Calculated properties

Compound  Space group  Case  Functional  Remark  E_bind (single H interstitial) [eV]  Partial atomic volume of a single added H atom [Å3]  ΔM_tot of the cell on adding one H atom [μB]
YRu₂SiC  Cmcm, orthorhombic  hydrogen in an interstitial position (Hᵢ)  DFT-r2SCAN  -  -0.28  2.2  0.00
Ca₂Pt  P6̄2m, hexagonal  hydrogen in an interstitial position (Hᵢ)  DFT-r2SCAN  -  0.32  3.9  0.00
YAl₂Si₂  P3̄m1, trigonal  hydrogen in an interstitial position (Hᵢ)  DFT-r2SCAN  -  -0.43  3.4  0.00
Cu₁₁Mg₃Al₁₉Te₃₇  P1, triclinic  hydrogen in an interstitial position (Hᵢ)  DFT-r2SCAN  -  -1.01  6.4  0.00
Sc2MgZrAs4  I4/mmm  interstitial H  DFT-r2SCAN  -  -1.13  2.4  0.00
TcAl₆  Cmcm, orthorhombic  hydrogen in an interstitial position (Hᵢ)  DFT-r2SCAN  -  -0.35  2.5  0.00
Mo₃Al₈  C2/m, monoclinic  hydrogen in an interstitial position (Hᵢ)  DFT-r2SCAN  -  -0.33  2.1  0.00
TbThAl₄  P6/mmm, hexagonal  hydrogen in an interstitial position (Hᵢ)  DFT-r2SCAN  4f moments left out  0.16  -1.3  0.00
CaMg₂Pd  Cmcm, orthorhombic  hydrogen in an interstitial position (Hᵢ)  DFT-r2SCAN  -  0.31  1.0  0.00
TbAl₂  Fd3̄m, cubic  hydrogen in an interstitial position (Hᵢ)  BEEF-vdW  4f moments left out  -0.28  3.0  0.00
takedaite (Ca₃(BO₃)₂)  -  hydrogen in an interstitial position (Hᵢ)  DFT-r2SCAN  -  -2.56  5.9  1
ErNi₂As₂  I4/mmm, tetragonal  hydrogen in an interstitial position (Hᵢ)  DFT-r2SCAN  4f moments left out  -0.67  6.3  0.00
MgRh2Ge  Fm-3m  interstitial H  DFT-PBEsol  -  -0.73  5.5  0.00
LaPdCu₄  F4̄3m, cubic  hydrogen in an interstitial position (Hᵢ)  DFT-r2SCAN  -  0.18  3.6  0.00
Ac₂Pt  Pnma, orthorhombic  hydrogen in an interstitial position (Hᵢ)  DFT-r2SCAN  -  0.97  -6.2  0.00
La₂Al₃Si  Pmm2, orthorhombic  hydrogen in an interstitial position (Hᵢ)  DFT-r2SCAN  -  0.49  -1.6  0.00
Cu9Mg7Al9Te25  P1  interstitial H  DFT-r2SCAN  -  -1.14  3.2  0.00
orthorhombic NiGe  -  hydrogen in an interstitial position (Hᵢ)  DFT-r2SCAN  -  -0.98  3.3  0.00
DyRe₂SiC  Cmcm, orthorhombic  hydrogen in an interstitial position (Hᵢ)  DFT-r2SCAN  4f moments left out  -0.63  2.2  0.00
HfRuGa₃  Pm3̄m, cubic  hydrogen in an interstitial position (Hᵢ)  DFT-r2SCAN  -  -0.54  3.7  0.00
Mg₃Zr  P3̄m1, trigonal  hydrogen in an interstitial position (Hᵢ)  DFT-r2SCAN  -  0.63  4.4  0.00
LuCu₂  I4/mmm, tetragonal  hydrogen in an interstitial position (Hᵢ)  DFT-r2SCAN  -  0.44  1.8  0.00
YNi₄Ga₂  P4₂/mnm, tetragonal  hydrogen in an interstitial position (Hᵢ)  DFT-r2SCAN  -  0.17  1.9  0.00
AuBe5-type GdCu₅  -  hydrogen in an interstitial position (Hᵢ)  DFT-r2SCAN  -  0.07  3.1  0.00